DFT results

crystal  symmetry  system  method  remark  result
tetragonal SrIrGe3  I4mm, tetragonal  (100) surface plane, film thickness 8.9 Å  r2SCAN+SOC  doubtful: it includes the strain energy of another functional's geometry  E_surf 0.93 J/m^2
hexagonal Ti4AuC2As  P-6m2, hexagonal  substitutional Ag on the Au site, sublattice concentration 1/4  HISS  -  average DOS within approximately ±0.4 eV of the Fermi level 0.454 states/eV per atom
TeSe2  -  substitutional S on the Se site in a sheet, sublattice concentration 1/24  r2SCAN  -  valence band maximum below the vacuum level 5.80 eV
monoclinic Y6SiS5  C2/m, monoclinic  -  M11-L  -  average DOS within approximately ±0.4 eV of the Fermi level 0.431 states/eV per atom
triclinic Cd2CuP2O8  P-1, triclinic  (001) surface plane, film thickness 13.0 Å  r2SCAN  -  E_surf 0.45 J/m^2
orthorhombic LaAuS2  Pbcm, orthorhombic  substitutional Cl on the S site (5-fold site), sublattice concentration 1/16  MACE-MPA-0 (machine-learned potential)  -  substitutional energy -0.60 eV
monoclinic ordered WTe1.75S0.25  Pm, monoclinic  -  MS-PBEl  doubtful: it includes the strain energy of another functional's geometry  E_mix (ref. WTe2 and WS2, both Pmn21) 33.76 meV per atom
cubic SrCuTiH6  F-43m, cubic  neutral Cu monovacancy, 36 atoms per supercell, pure elements as reference  MACE-MPA-0 (machine-learned potential)  -  defect formation enthalpy ΔH_f 0.54 eV
tetragonal Ag5Al4  I4/mmm, tetragonal  (100) surface plane, film thickness 8.7 Å  EAM (force field)  -  E_surf 1.13 J/m^2
hexagonal YCo4Al  P-6m2, hexagonal  substitutional Pt on the Co site (6-fold site), sublattice concentration 1/24  r2SCAN  -  average DOS within approximately ±0.4 eV of the Fermi level 0.767 states/eV per atom; spin polarization near E_F -49.68 %; net μ_spin per cell 32.15 μB; largest atomic spin magnetic moment 1.824 μB
orthorhombic Ti5Nb  Amm2, orthorhombic  (010) surface plane, film thickness 6.5 Å  r2SCAN  -  average nearest-neighbor distance ⟨d_NN⟩ 2.690 angstrom; extent of the slab's atomic coordinates along the surface normal 4.757 angstrom; shortest interatomic distance 2.648 angstrom
monoclinic FeNi4Al  C2/m, monoclinic  (100) surface plane, film thickness 11.4 Å  PBEsol  -  E_vac − E_F 4.65 eV
rhombohedral ordered Sn0.5Ge0.5Se0.5Te0.5  R3m, rhombohedral  -  r2SCAN  -  volume 28.2 Å³ per atom
MnGaIn  Amm2  -  AM05  -  average DOS within approximately ±0.4 eV of the Fermi level 0.628 states/eV per atom; spin polarization near E_F -7.88 %; largest atomic spin magnetic moment 1.841 μB
rhombohedral ordered SnS0.75SeTe0.25  R3m, rhombohedral  neutral S monovacancy, 24-atom supercell  PBEsol  -  average DOS within approximately ±0.4 eV of the Fermi level 0.211 states/eV per atom
trigonal MgLaPd2Ge2  P-3m1, trigonal  (10-10) surface plane, film thickness 7.5 Å  v2-sregTM  -  average DOS within approximately ±0.2 eV of the Fermi level 0.561 states/eV per atom
monoclinic ZrICl  C2/m, monoclinic  -  mBEEF  -  theoretical min. direct gap 0.746 eV
hexagonal La6GaSn2  P-62m, hexagonal  -  PBEsol  -  E_form -0.57 eV atom⁻¹
trigonal BaMnWO6  P312, trigonal  neutral O monovacancy, 27-atom supercell  PBEsol  -  net μ_spin per cell 9 μB; largest atomic spin magnetic moment 3.124 μB
BaPd3Ga4  P4/mmm  -  PBEsol  -  bulk modulus B 85 GPa
monoclinic Ca2RuSi2  C2/m, monoclinic  (010) surface plane, film thickness 8.5 Å  HSE06  doubtful: it includes the strain energy of another functional's geometry  E_surf 1.25 J/m^2
orthorhombic Na2FeBr4  Cmmm, orthorhombic  -  M11  -  theoretical largest spacing between adjacent energy levels near the Fermi level 9.435 eV; theoretical E_LUMO − E_HOMO 9.435 eV; largest atomic spin magnetic moment 3.734 μB
monoclinic Ag4Cu3  C2/m, monoclinic  (001) surface plane, film thickness 22.6 Å  HSE06  -  average DOS within approximately ±0.2 eV of the Fermi level 0.232 states/eV per atom
rhombohedral Ag3SnSe3  R-3, rhombohedral  neutral Ag on the Sn site, 28-atom supercell  r2SCAN+rVV10  -  average DOS within approximately ±0.4 eV of the Fermi level 0.204 states/eV per atom